We ran r2SCAN+rVV10 on RaSr4Cl10 (space group R-3m) and found that its mean Bader basin volume (Ra) is 29.5 Å³, its mean Bader basin volume (Sr) is 18.8 Å³ and its mean Bader basin volume (Cl) is 32.2 Å³. When BiCdVO5 (space group Pna21) is calculated with DFT (r2SCAN), the hole mass (along c) is 1.2 m_e, the hole mass (along b) is 3.6 m_e and the hole mass (along a) is 7.3 m_e. We ran DFT (r2SCAN) on Ta6NbRu (space group I4/mmm) and found that its electrons per atom (filled shells, Ta 5d) is 4.0, its band centre from the Fermi level (filled shells, Ta 5d) is -1.93 eV, its electrons per atom (filled shells, Nb 4d) is 4.5, its band centre from the Fermi level (filled shells, Nb 4d) is -1.81 eV, its electrons per atom (filled shells, Ru 4d) is 7.2 and its band centre from the Fermi level (filled shells, Ru 4d) is -2.75 eV. We ran DFT (r2SCAN) on MoPd5Ag2 (space group I4/mmm) and found that its electrons per atom (filled shells, Mo 4d) is 5.0, its band centre from the Fermi level (filled shells, Mo 4d) is -2.99 eV, its electrons per atom (filled shells, Pd 4d) is 9.3, its band centre from the Fermi level (filled shells, Pd 4d) is -3.05 eV, its electrons per atom (filled shells, Ag 4d) is 9.9 and its band centre from the Fermi level (filled shells, Ag 4d) is -4.47 eV. We ran DFT (r2SCAN) on K2Sn(BO3)2 (space group R-3m) and found that its bulk over shear modulus is 2.33, its longitudinal sound speed is 5.93 km/s, its transverse sound speed is 3.10 km/s, its mean sound speed is 3.47 km/s, its Debye temperature is 444 K and its minimum lattice thermal conductivity is 1.3 W/(m K). When Sr6Au2S (space group Pnnm) is calculated with DFT (r2SCAN), the mean Bader basin volume (Sr) is 32.6 Å³, the mean Bader basin volume (Au) is 64.8 Å³ and the mean Bader basin volume (S) is 38.9 Å³. We ran DFT (r2SCAN) on ZrCu5Al7 (space group Imm2) and found that its reflectance (450 nm) is 60 %, its reflectance (550 nm) is 59 %, its reflectance (633 nm) is 57 % and its reflectance (650 nm) is 57 %. When Ca3NiPd2Pt6 (space group R-3m) is calculated with DFT (r2SCAN) (remark: metallic, and in good metals electrons carry most of the heat), the bulk over shear modulus is 2.26, the longitudinal sound speed is 4.35 km/s, the transverse sound speed is 2.29 km/s, the mean sound speed is 2.56 km/s, the Debye temperature is 292 K and the minimum lattice thermal conductivity is 0.73 W/(m K). We ran DFT (r2SCAN) on Mg3Ru3Ga2B (space group P-62m) and found that its electrons per atom (filled shells, B 2p) is 2.6 and its band centre from the Fermi level (filled shells, B 2p) is -3.59 eV. We ran DFT (r2SCAN) on ZrInAl2 (space group P4/mmm) and found that its nearest neighbours (In–Al) is 2.97 Å and its nearest neighbours (Zr–Al) is 2.97 Å. When YbFe4Al8 (space group I4/mmm) is calculated with DFT (r2SCAN) (remark: metallic, and in good metals electrons carry most of the heat), the bulk over shear modulus is 1.33, the longitudinal sound speed is 6.49 km/s, the transverse sound speed is 3.98 km/s, the mean sound speed is 4.39 km/s, the Debye temperature is 535 K and the minimum lattice thermal conductivity is 1.3 W/(m K). We ran DFT (r2SCAN) on Ca2La2Co (space group P4/mmm) and found that its nearest neighbours (La–Co) is 2.68 Å, its nearest neighbours (Ca–Co) is 2.98 Å and its nearest neighbours (Ca–Ca) is 3.79 Å. When CaLaSbTe (space group R3m) is calculated with r2SCAN+rVV10 shifted to the HSE06 gap, the calculated onset above band gap is 0.71 eV, the onset of direct absorption at 10 per μm is 1.73 eV, the direct absorption at 589 nm is 20 per μm and the efficiency of an ideal solar cell 0.5 μm thick by direct absorption is 13.1 %. When ScPd2Si2 (space group I4/mmm) is calculated with DFT (r2SCAN), the shear modulus is 46.5 GPa, the Young's modulus is 126 GPa, the Poisson ratio is 0.36, the density is 6.52 g/cm³, the hydrostatic bulk modulus is 144 GPa and the universal anisotropy index is 0.22. When RbAg2PSeS3 (space group Cm) is calculated with DFT (r2SCAN), the formation energy is -0.56 eV per atom. We ran DFT (r2SCAN) on AgCuAsO4 (space group I-4) and found that its calculated band gap is 0.87 eV. We ran DFT (r2SCAN) on Tl3LaO6 (space group P21/m) and found that its hole mass (along a) is 0.92 m_e, its hole mass (along b) is 1.8 m_e and its hole mass (normal to the ab plane) is 26 m_e. When Ti5NbCo4 (space group P4/mmm) is calculated with DFT (r2SCAN) (remark: metallic, and in good metals electrons carry most of the heat), the bulk over shear modulus is 2.10, the longitudinal sound speed is 6.18 km/s, the transverse sound speed is 3.34 km/s, the mean sound speed is 3.72 km/s, the Debye temperature is 458 K and the minimum lattice thermal conductivity is 1.2 W/(m K). When L12 Mg3In (space group Pm-3m) is calculated with DFT (r2SCAN), the plasma frequency is 7.79 eV, the rms Fermi velocity is 11.7 ×10⁵ m/s and the resistivity times mean free path is 9.69 ×10⁻¹⁶ Ω m². We ran r2SCAN+rVV10 on Sn3SeS2 (space group P-3m1) and found that its sunlight absorbed by an opaque piece is 45 %, its daylight through a 10 nm film is 12 %, its width of hyperbolic range is 0.00 eV and its mean interband ε2 from 800 to 2500 nm is 19. When LiPaNpO6 (space group P-31c) is calculated with DFT (r2SCAN), the magnetic moment is 0.00 μB per atom. When Zr3NbAl12 (space group P4mm) is calculated with DFT (r2SCAN), the absorption of a small sphere in water (400 to 700 nm) is 11 μm²/μm³ and the absorption of a small sphere in water (700 to 1350 nm) is 4.3 μm²/μm³. When CrMn5Fe2 (space group I4/mmm) is calculated with DFT (r2SCAN), the log moment slope with log volume is 0.68 and the hydrostatic bulk modulus is 109 GPa. We ran DFT (r2SCAN) on Mg2Zr3NiIr2Al (space group Amm2) and found that its states at the Fermi level is 0.69 per eV per atom.